Computed values

hybrid DFT (HSE06) run on In4MnPd5 (P4/mmm), on the lattice of Mg4MnPd5 finished: calculated band-gap energy = 0.00 eV
PET-OMat-S (machine-learned potential) run on V5IrSi2 (P-4m2) finished: VRH shear modulus G = 114.9 GPa, isotropic Young's modulus in the Voigt–Reuss–Hill (VRH) scheme = 291.3 GPa, elastic stiffness coefficient c11 = 346.4 GPa, elastic stiffness coefficient c12 = 164.1 GPa, elastic stiffness coefficient c13 = 97.94 GPa, elastic stiffness coefficient c33 = 465.9 GPa
mBJ run on AgZnGaS3 (Cm), (001)-plane biaxial strain: -1% finished: calculated band-gap energy = 1.98 eV
rVV10 run on C6H4BrPO2 (P1), at a pressure of 2 GPa finished: average electron effective mass = 1.27 m0